DFT results

According to transition-state theory on optB88-vdW//r2SCAN+rVV10, the reaction Ti(NMe2)4 → C8H23N4Ti* + H* (by C-H scission; Ti(NMe2)4 = tetrakis(dimethylamido)titanium) at a full inhibitor layer of acetic acid (bound by AcOH → C2H3O2* + ½ H2; 7.6 per nm²) on clean (0001) surface of ruthenium (1.57 nm² periodic slab, gas held at 10 Pa) (remark: not checked against measurements; from a constrained structure, not a true saddle; the inhibitors move aside, over an unknown barrier; with estimated vibrations) has a Arrhenius activation energy of the reaction from the adsorbed state (250 °C) of 4.17 eV, a log10 of the rate constant of the reaction from the adsorbed state in s⁻¹ (250 °C) of -32.1 and a log10 of the reaction probability per collision (250 °C) of -44.8.
At the HSE06 on r2SCAN geometries level, Cr on Ga's site at the Ga core of the 90° Shockley partial in GaAs [F-43m] (Burgers vector 1/6⟨112⟩, line along ⟨110⟩, glide plane (111), core structure: glide set, with the double-period reconstruction, one defect per 16.0 Å of line) (remark: the same calculation in r2SCAN missed its lab check in Si) shows a binding energy to the dislocation (positive if they attract, charge 0) of 0.60 eV.
According to r2SCAN+rVV10, the reaction [C5H13O2Si]* + Mo(CO)6 → [C5H13O2Si]Mo(CO)5* + CO at a full inhibitor layer of trimethoxy(propyl)silane (bound by Si(nPr)(OMe)3 + H* → SiC5H13O2* + CH4O; 2.8 per nm²) on amorphous SiO2 with 4.1 OH per nm² (1.45 nm² cell) (remark: not checked against measurements; one patch of a glass that a learned potential made; the slab has a lower form) has a transition-state energy (relative to the separated reactants) of 1.09 eV, an activation barrier (from the adsorbed state) of 1.56 eV, a reaction energy (from the separated reactants to the adsorbed products) of 0.79 eV and a reaction energy (from the separated reactants to the separated products) of 0.80 eV.
At the PBEsol + Boltzmann transport level, Cu3Sn [P63/mmc] (remark: the same calculation in r2SCAN missed its lab check) shows a phonon-limited resistivity at 673 K (along a) of 17.0 μΩ cm, a phonon-limited resistivity at 673 K (along c) of 14.3 μΩ cm and a phonon-limited resistivity at 673 K (averaged over directions) of 16.0 μΩ cm.
At the r2SCAN meta-GGA level, ZrB<sub>2</sub> (zirconium diboride) [P6/mmm, No. 191] (AlB<sub>2</sub>-type crystal, [-12-10] shear loading on (10-11), cell otherwise free to relax) shows a shortest Zr-B distance (among the unstrained crystal's neighbours, at the highest stress) of 2.4 Å, a longest Zr-B distance (among the unstrained crystal's neighbours, at the highest stress) of 3.00 Å, a shortest B-B distance (among the unstrained crystal's neighbours, at the highest stress) of 1.68 Å and a longest B-B distance (among the unstrained crystal's neighbours, at the highest stress) of 2.04 Å.
At the LAK on r2SCAN geometries level, an O atom (neighbours Ga at 1.85 Å (which has 3 O), In at 2.07 Å (6 O), In at 2.08 Å (5 O); 2.69 Å from the defect) at an O vacancy holding one H (charge +1; as H on metal; the missing O was bonded to 2 Ga and 1 Zn; nearest metals Ga at 1.8 Å, Zn at 2.0 Å, Ga at 2.8 Å, In at 2.9 Å and In at 3.4 Å) in amorphous InGaZnO<sub>4</sub> (a-InGaZnO<sub>4</sub>) (remark: such values missed their lab check; a learned potential made the glass; includes a lasting rearrangement of the glass) shows a quadrupole coupling C_Q of ¹⁷O of 4.64 MHz and a field-gradient asymmetry η of 0.20.
According to DD-RSH-CAM, an In-for-Si substitution (In<sub>Si</sub>) in α-silicon nitride (6c site, 4-fold coordinated by nitrogen, average site–N distance 1.74 Å) has a distance from the In atom to its nearest neighbour, N (charge -3) of 2.24 Å and a displacement of the In atom from the lattice site (charge -3) of 1.96 Å.
At the RPBE level, Ir4/Rh(111) (most favorable adsorption geometry found, cluster unreacted with the surface) (remark: the same calculation in r2SCAN+rVV10 missed its lab check) shows a binding energy per atom against isolated adatoms (positive if bound) of 0.81 eV, an energy to detach one atom as an isolated adatom of 1.08 eV, an energy per atom relative to the bulk metal of 1.28 eV, a binding energy per atom against free atoms (positive if bound) of 5.25 eV and an energy to split into adsorbed clusters of 2 and 2 atoms of 1.52 eV.
At the RPBE//rev-vdW-DF2 level, Hdmap adsorbed on Al/Ni-terminated NiAl(110) (Hdmap: 1-dimethylamino-2-propanol) (remark: the same calculation in rev-vdW-DF2 missed its lab check) shows an adsorption energy (negative if bound) of -0.12 eV and a formation energy (against CH4(g), H2O(g), NH3(g) and H2(g)) of 5.51 eV.
At the scalar-relativistic ωB97M-V level, an isolated pair of neutral K and Cr atoms (lowest electronic state found, classical scattering by the repulsive part of the potential, by centre-of-mass energy) (remark: not checked against measurements) shows a momentum-transfer cross section (at 100 eV) of 3.29 Å², a momentum-transfer cross section (at 300 eV) of 1.88 Å², a momentum-transfer cross section (at 1000 eV) of 0.959 Å² and a momentum-transfer cross section (at 3000 eV) of 0.447 Å².
According to one-shot HSE06 on r2SCAN+rVV10 orbitals and geometries, a T-phase (P42/nmc) HfO<sub>2</sub> (101) film with 6 layers of metal ions and vacuum on both sides (indexed on a 3.6 × 3.6 × 5.2 Å cell, bare, doped with 1 La for Hf and 1 F for O per 45 Å² cell, dopants in the second cation layer) (remark: not checked against measurements; the doped film is only metastable; the k-mesh can miss a band edge) has an ionisation energy (face near the dopants) of 7.50 eV, an ionisation energy (far face) of 7.09 eV, an electron affinity (face near the dopants) of 2.50 eV, an electron affinity (far face) of 2.09 eV and a calculated band gap (counting any surface states) of 5.00 eV.
According to r2SCAN meta-GGA, Si replacing Al at the coincidence interface between Al<sub>3</sub>Sc(111) and Ru(0001) (one solute per 0.87 nm² of interface, lattice-matched at 3:13 surface cells with a 16.1° twist, mismatch strain of 2.7% and 2.7% taken up by Ru) (remark: this method missed its lab check; an idealized interface, with no sites tried inside the Ru; the conductor would break within itself first) has a Rice-Wang change in the work of separation per solute atom (negative if embrittling) (solute on the Ru fracture surface) of 0.02 eV and a change in the work of separation per area (solute on the Ru fracture surface) of 0.00 J/m².